First-principles data

* hydroxylated α-cristobalite SiO₂(101) (single silanols, 4.9 OH/nm²), band of the Mo-O stretch of O bonded to Mo (one mode per cell) at the reacting site before the step O-MoOCl3* + H → O-MoOCl2* + HCl (earlier: MoOCl4 binds at O-H and loses Cl as HCl), 1.6 nm² cell: PBEsol (remark: such values missed their lab check in r2SCAN+rVV10) harmonic wavenumber 1038 cm⁻¹